According to PBEsol on HSE06 geometries, Re_Ga in monoclinic Ga₂O₃ (charge +2, spin 1, on the Ga site with 6 O at a mean 2.00 Å, about C1 symmetry, nucleus: Ga with 6 O at 1.90 to 2.19 Å, 3.18 Å from the atom with the most spin) has a CQ(⁶⁹Ga) of 12.7 MHz and a net unpaired spin inside the atomic Voronoi polyhedron of 0.012 electrons.